Calculated properties

anatase TiO2, (001) film at +2% biaxial strain, space group I41/amd; r²SCAN+rVV10 (remark: not checked against measurements); average Ti–ligand bond length 1.959 Å; minimum bond length around Ti 1.958 Å; ECN of Ti 6; maximum displacement d_max of Ti from its ideal site 0.00 Å; maximum displacement d_max of O from its ideal site 0.03 Å
CHCHCHCHCH/MoSi₂(10-11) (hexagonal phase, Si termination); optB88-vdW//rev-vdW-DF2 (remark: the same calculation in rev-vdW-DF2 missed its lab check); ΔE_form (ref. CH₄(g) and H₂(g)) 4.77 eV
Si(110) covered with adsorbed H, cell's unreacted Si-H bonds (9, held in place) around the step H* + H* → H2(g) (at two bonded surface atoms (Si-H and Ge-H)), 1.3 nm² supercell; PBEsol Born charges (remark: not checked against measurements; the product may have lower forms; rough, from few k-points); total integrated IR intensity of their stretching bands after the step (out-of-plane polarization) 66 km/mol
interstitial H in amorphous In-Ga oxide (In:Ga = 1:2), 180-atom sample no. 5; HSE06 (remark: a learned potential made the glass; the activation energy is too high, to judge by measurements); E_m (long-range, from the deepest site), q = +1 1.38 eV
a-SiO₂ slab with 4.1 surface OH per nm², MoO2Cl2 adsorbed on a full inhibitor layer of trimethoxy(phenyl)silane (bound by SiPh(OMe)3 + H* → SiC8H11O2* + CH4O; 2.1 per nm²), less one molecule per cell,, 1.45 nm² surface unit cell; HSE06-D3(BJ)//r²SCAN+rVV10 (remark: not checked against measurements; one patch of a glass that a learned potential made; the reference layer relaxed to a lower form; the slab has a lower form); E_ads of the molecule (negative = bound) -1.10 eV
Si3N4 on the polar faces of GaN, mean line of the regular N atoms inside the GaN in a stack; PBEsol ΔSCF on HSE06 geometries (remark: one small model of the interface); N 1s binding energy relative to the GaN VBM, calibrated to one measured peak 396.15 eV
In-Ga-O in the amorphous phase (In:Ga at. ratio 1:1), O atom (bonded to 3 Ga; 2.07 Å from the defect) at an O vacancy (charge +2; the missing O was bonded to 1 In and 2 Ga; nearest metals Ga at 1.8 Å, In at 2.3 Å, Ga at 2.7 Å, Ga at 2.8 Å and In at 3.2 Å); HSE06 on r²SCAN geometries (remark: such values missed their lab check; a learned potential made the glass; includes a lasting rearrangement of the glass); ¹⁷O NMR quadrupolar coupling parameter C_Q 5.33 MHz
clean (110) surface of RuAl, Hf atom (in C11H22HfN3; bonded to 3 N and C, and to Ru and Al of the surface) of reacted HfCp(NMe2)3 (split into C11H22HfN3 (on Al and Ru) and H (on Ru)), coverage 1.00 × 10¹⁴ cm⁻²; r²SCAN ΔSCF on r²SCAN+rVV10 geometries (remark: not checked against measurements; other products may be lower; less sure for a transition metal in a compound); core-level Hf 4f7/2 binding-energy shift (relative to Hf bonded to 3 N and 5 C in gaseous HfCp(NMe2)3, after adding the adsorbate-free surface's work function) -0.48 eV; initial-state part of the Hf 4f7/2 shift (relative to Hf bonded to 3 N and 5 C in gaseous HfCp(NMe2)3, after adding the adsorbate-free surface's work function) 1.47 eV; final-state (screening) part of the Hf 4f7/2 shift (relative to Hf bonded to 3 N and 5 C in gaseous HfCp(NMe2)3, after adding the adsorbate-free surface's work function) -1.95 eV
Cu (space group Fm-3m), free-standing 3.1 nm thick (111) film, 15 atomic layers, with 9 F atoms/nm² adsorbed in an ordered layer on the top face; PBEsol on rescaled r²SCAN geometries (remark: this method missed its lab check on elements' work functions); electron work function W, mean of the top and bottom sides 5.71 eV
PtAl (space group No. 198), freestanding 0.56 nm thick membrane with (111) surface orientation, made, 8-atomic-layer slab, asymmetrically terminated, top ending in Pt and truncated 0.87 Å above the next Al layer, 300 K, J ∥ [1-21]; PBEsol + non-self-consistent spin-orbit coupling on rescaled r²SCAN geometries (remark: not checked against measurements); ballistic conductance per unit width G/W 2.76 G₀/nm; ballistic electrical conductance divided by cross-section area 0.380 ×10¹⁵ S/m²; conductance per unit cross section relative to bulk in the ballistic limit 1.89; (σ/τ)/(σ/τ)_bulk at equal constant τ 1.31
OH-terminated bixbyite Y₂O₃(111) with a bridging OH density of 3.1 nm⁻², N atom (in C6H6N; bonded to H and C, and to Y of the surface) of the adsorbed product of the step OH* + aniline → NHPh* + H2O, coverage 0.52 × 10¹⁴ cm⁻²; PBEsol ΔSCF on r²SCAN+rVV10 geometries (remark: not checked against measurements; the product may have lower forms); N 1s binding energy shift relative to N bonded to 2 H and C in gas-phase aniline -3.75 eV
a-Ta₂O₅ slab with 4.7 surface OH per nm², reaction Ru(tmm)(CO)3 → Ru(tmm)(CO)2* + CO (Ru(tmm)(CO)3 = tricarbonyl(trimethylenemethane)ruthenium) at a full inhibitor layer of acetic acid (bound by AcOH + OH* → C2H3O2* + H2O; 3.9 per nm²), 1.27 nm² surface unit cell; HSE06-D3(BJ)//r²SCAN+rVV10 (remark: not checked against measurements; an unconfirmed saddle; one patch of a glass that a learned potential made; the reference layer relaxed to a lower form; the slab has a lower form); saddle-point energy relative to the isolated reactants 0.88 eV; activation energy from the adsorbed state 1.77 eV; shift of the transition-state energy by the inhibitor, inhibited less uninhibited surface, each at its best site 0.23 eV